ScP2 (P6/mmm) | revPBE | DOS within ~0.2 eV of EF 0.476 states/eV per atom | average electron speed at the Fermi level 8.134 10⁵ m/s
fluorite-type copper dialuminide (Fm-3m) | DFT (PBE) | DOS within ~0.2 eV of EF 0.285 states/eV per atom | average electron speed at the Fermi level 11.37 10⁵ m/s
D022 tantalum trialuminide (I4/mmm) | DFT (PBEsol) | DOS within ~0.2 eV of EF 0.149 states/eV per atom | free-carrier plasma energy averaged over all directions 1.972 eV | ωp (basal plane) 1.929 eV | direction-averaged ρλ 49.87 10⁻¹⁶ Ω m² | basal-plane ρλ 55.87 10⁻¹⁶ Ω m² | bulk resistivity × MFP, c direction 41.05 10⁻¹⁶ Ω m²
AlB2-type scandium diboride (P6/mmm) | DFT (r2SCAN) | DOS within ~0.2 eV of EF 0.274 states/eV per atom | average electron speed at the Fermi level 6.391 10⁵ m/s